First-principles data

Al(C6H4O2)3³⁻ (aq) (octahedral, singlet, ligand bound by 6 phenolic O; ligand, in any protonation state: catecholate) was studied in ωB97M-V/SMD//B3LYP-D4 with no outer waters, where its IAO net charge q(Al) equals 1.34 e and its mean intrinsic atomic orbital charge per catecholate ligand equals -1.45 e.